Calculated properties

compound; system; functional; remark; result
NH2NH(ads) on O-precovered Ru(0001) with an O areal density of 9.8 × 10^14 cm⁻²; simulation cell of 1.02 nm² in the surface plane; optB88-vdW//rev-vdW-DF2; the same calculation in rev-vdW-DF2 missed its lab check on clean surfaces; "reaction energy of formation from gaseous NH3 and gaseous H2 0.14 eV; change in adsorption energy relative to the clean surface (positive = weaker binding) 0.06 eV"
SiH3SiH2SiH2 on the silicon-terminated PtSi(011) surface, Miller index referred to axes b < a < c; -; rev-vdW-DF2; this method missed its lab check; reaction energy of formation from gaseous SiH4 and gaseous H2 -1.06 eV
Cu(111) with adsorbed Si(CH3)(CHCH2); -; r²SCAN+rVV10//rev-vdW-DF2; the same calculation in rev-vdW-DF2 missed its lab check; energy of formation from CH4(g), SiH4(g) and H2(g) 2.20 eV
MoHF5 adsorbed on Mo(110); -; r²SCAN+rVV10//rev-vdW-DF2; "the same calculation in rev-vdW-DF2 missed its lab check; some starts fell apart, so it may be short-lived"; formation energy E_f with respect to solid molybdenum and gaseous HF and H2 -5.33 eV